First-principles data

Task: estimate the LAK result for At3BrHf4N4 in Fmm2 (remark: doubtful: it includes the strain energy of another functional's geometry).
Answer: energy of mixing from HfNAt and HfNBr in the Pmmn structure -1.278 meV/atom

Task: estimate the SOGGA result for δ-AuSn in P6_3/mmc (+1% uniaxial strain along [11-20]) (remark: doubtful: the k-mesh, or the interpolation on it, may be too coarse).
Answer: energy relative to the unstrained cell 0.003 meV/atom and uniaxial stress, positive in tension 0.206 GPa

Q: What does GGA-PBEsol give for Li2MgPbSe4 in I-4 (remark: doubtful)?
A: The mean electronic relative permittivity is 7.140 and the long-wavelength refractive index (mean over directions) is 2.672.

Q: What does HSE06 hybrid DFT give for SrInFeF6 in P3m1 (on the lattice of BaInFeF6)?
A: The largest spin moment on one atom is 4.252 μB.